First-principles data

## Nb3Ti [P4/mmm]
DFT-r2SCAN results
unscreened Drude ħω_p: 6.19 eV
lowest bare plasma energy over all polarisations: 5.72 eV
first (lowest) plasmon energy: 10.45 eV
−Re(ε)/Im(ε) at a wavelength of 633 nm: 0.45
solar absorptivity of the opaque material: 31 %
visible light transmittance of a 10 nm film: 29 %

## PaMnAsO6 [P-31c]
r2SCAN+U results
m_e* (DOS): 12 m_e
effective density of states in the conduction band at 300 K: 1.1e+21 cm⁻³
ΔE to next CB (same spin): 0.00 eV
effective mass of a hole (m*_h): 3.1 m_e
m*_DOS,h: 7.4 m_e
effective density of states in the valence band at 300 K: 5e+20 cm⁻³

## AuCu4La [F-43m]
DFT-r2SCAN results
remark: metallic, and in good metals electrons carry most of the heat
Wiedemann–Franz estimate of κ_e at T = 300 K: 26 W m⁻¹ K⁻¹
ratio of bulk to shear moduli (K/G): 3.75
longitudinal sound velocity v_L: 3.87 km s⁻¹
shear wave velocity: 1.72 km s⁻¹
average sound speed v_avg: 1.94 km s⁻¹
Debye temperature: 230 K
minimum lattice thermal conductivity: 0.65 W m⁻¹ K⁻¹

## AlRbO2 [Fd-3m]
DFT-r2SCAN results
m_e* (DOS): 0.40 m_e
effective density of states in the conduction band at 300 K: 6.3e+18 cm⁻³
E_CB2 − E_CB1: 2.71 eV
effective mass of a hole (m*_h): 2.0 m_e
m*_DOS,h: 11 m_e
effective density of states in the valence band at 300 K: 8.9e+20 cm⁻³

## Zn4Cu5Mg [P4/mmm]
DFT-r2SCAN results
3d-projected electron count per Cu site in the occupied bands: 9.8
band center ε_3d − E_F of occupied Cu states: -3.37 eV
3d-projected electron count per Zn site in the occupied bands: 10
band center ε_3d − E_F of occupied Zn states: -7.71 eV

## AgCu7 [P-1]
DFT-r2SCAN results
Fermi-level density of states: 0.28 per eV per atom

## ZnAuCuPt [Pmmm]
DFT-r2SCAN results
volume per atom: 14.3 Å³ per atom

## Sn3Ag3Se8 [R-3m]
r2SCAN+rVV10 results
total spin moment (SOC included): 0.72 μB per formula unit

## Li2Ge2O5 [Ccc2]
DFT-HSE06 results
calculated smallest direct gap: 5.48 eV
calculated band gap with SOC: 5.33 eV

## InRh4Ti3 [R-3m]
DFT-r2SCAN results
C11: 282 GPa
C12: 159 GPa
C13: 132 GPa
C33: 215 GPa
C44: 29.0 GPa
C14: -24.9 GPa

## ScBeRbS3 [Cmcm]
r2SCAN + SOC results
spin splitting ΔE_VB: 0.00 meV
linear spin-splitting coefficient for holes: 0.00 eV Å
conduction-band spin splitting Δ_c: 0.00 meV
conduction-band spin-splitting constant α: 0.00 eV Å

## Al14Sr13 [C2/m]
DFT-r2SCAN results
(ρλ)_max (worst transport axis): 89.8 ×10⁻¹⁶ Ω m²
current spin polarization: -3 %

## Cu2CaSr2 [P4/mbm]
DFT-r2SCAN results
avg. Bader vol. (Sr): 23.8 Å3
avg. Bader vol. (Ca): 28.9 Å3
avg. Bader vol. (Cu): 37.0 Å3

## NiPt [P4/nmm]
DFT-r2SCAN results
(ρλ)_max (worst transport axis): 8.47 ×10⁻¹⁶ Ω m²
current spin polarization: 25 %

## LaInP2O8 [P-3]
DFT-r2SCAN results
ratio of bulk to shear moduli (K/G): 1.23
longitudinal sound velocity v_L: 4.80 km s⁻¹
shear wave velocity: 3.00 km s⁻¹
average sound speed v_avg: 3.30 km s⁻¹
Debye temperature: 418 K
minimum lattice thermal conductivity: 1.1 W m⁻¹ K⁻¹

## CoLiP2O7 [P1]
r2SCAN+U results
m_e* (DOS): 11 m_e
effective density of states in the conduction band at 300 K: 9.7e+20 cm⁻³
ΔE to next CB (same spin): 0.03 eV
effective mass of a hole (m*_h): 6.4 m_e
m*_DOS,h: 6.8 m_e
effective density of states in the valence band at 300 K: 4.5e+20 cm⁻³

## PuMg2Li3O6 [C2/m]
r2SCAN+U results
magnetic moment: 0.00 μB per atom

## Fr2GeTe3O12 [R-3m]
DFT-r2SCAN results
calculated bandgap: 1.19 eV

## C5H4AgN2O6Re [P21/c]
r2SCAN+rVV10 results
effective hole mass along a direction tilted 7° from the c axis: 1.3 m_e
hole effective mass at 7° from the a* axis: 6.4 m_e

## Ga8Ni4Sr [I4/mmm]
DFT-r2SCAN results
imaginary part of the interband dielectric function at 0.5 eV: 65
imaginary part of the interband dielectric function at 0.75 eV: 55
imaginary part of the interband dielectric function at 1 eV: 46
imaginary part of the interband dielectric function at 1.25 eV: 28
imaginary part of the interband dielectric function at 1.5 eV: 24
imaginary part of the interband dielectric function at 2 eV: 17

## Li3SmY2S6 [C2/m]
DFT-r2SCAN results
Li–S nearest-neighbor distance: 2.69 Å
Y–S nearest-neighbor distance: 2.74 Å
Sm–S nearest-neighbor distance: 2.78 Å

## BaNiSe2O8 [R-3]
r2SCAN+U results
magnetic moment: 0.17 μB per atom

## CuAg2RbTe2 [C2/m]
r2SCAN+rVV10 results
main component V_zz of the EFG tensor at Rb: 1.78 ×10²¹ V/m²
EFG asymmetry parameter η at the Rb site: 0.99
magnitude of e²qQ/h at the Rb site: 5.74 MHz
Rb NQR frequency ν_NQR (highest line): 3.30 MHz
main component V_zz of the EFG tensor at Cu: 6.60 ×10²¹ V/m²
EFG asymmetry parameter η at the Cu site: 0.26

## Pt6ZrHf [P4/mmm]
DFT-r2SCAN results
orbital-resolved DOS at E_F for Hf 5d (eV⁻¹ per Hf atom): 0.043
orbital-resolved DOS at E_F for Zr 4d (eV⁻¹ per Zr atom): 0.079
orbital-resolved DOS at E_F for Pt 5d (eV⁻¹ per Pt atom): 0.020

## Zn3PtAc2 [Pmm2]
DFT-r2SCAN results
N(E_F) including spin-orbit coupling: 0.64 per eV per atom

## NbTl2O3F [I4mm]
r2SCAN+rVV10 results
hole eff. mass (ab plane): 0.80 m_e
effective mass of holes in the c direction: 2.1 m_e

## CsVOBr4 [C2]
r2SCAN+rVV10 results
electron effective mass along c: 1.7 m_e
electron effective mass along [010]: 9.8 m_e

## ZnCd2CaO4 [P2/m]
DFT-r2SCAN results
electron effective mass at 10° from the a axis: 0.25 m_e
effective electron mass m*_e (⊥ to that direction): 0.26 m_e

## Sc2CS [R-3m]
DFT-r2SCAN results
ratio of bulk to shear moduli (K/G): 1.35
longitudinal sound velocity v_L: 8.50 km s⁻¹
shear wave velocity: 5.19 km s⁻¹
average sound speed v_avg: 5.73 km s⁻¹
Debye temperature: 688 K
minimum lattice thermal conductivity: 1.7 W m⁻¹ K⁻¹

## PuMnZn2O6 [C2/c]
r2SCAN+U results
magnitude of the Mn spin magnetic moment with spin-orbit coupling: 3.34 Bohr magnetons
magnitude of the Pu spin magnetic moment with spin-orbit coupling: 2.67 Bohr magnetons

## Ga3CuCa2Ge4 [P-4m2]
DFT-r2SCAN results
CIE L*: 80
CIE a*: -3
b* (CIELAB color): 0.00
metric chroma C*_ab: 3

## ZrInNaBr6 [P-31c]
r2SCAN+rVV10 shifted to the HSE06 gap results
refractive index extrapolated to infinite wavelength: 2.09
optical dielectric constant: 4.37
589 nm refractive index: 2.31
birefringence in the long-wavelength limit: 0.022
birefringence (λ = 589 nm): 0.048
direct absorption onset at α = 1 μm⁻¹: 2.50 eV